First-principles data

HSE06 on r2SCAN+rVV10 geometries run on freestanding (100)-oriented rutile TiO2 (P42/mnm) film 6 cation layers thick, at -2% biaxial strain, bare (remark: not checked against measurements; these methods wrongly put other TiO2 phases below rutile) finished: energy relative to the bulk rutile (P42/mnm) phase without strain = 239.1 meV per cation, energy of the equally strained crystal that it was cut from relative to the bulk rutile (P42/mnm) phase without strain = 23.1 meV per cation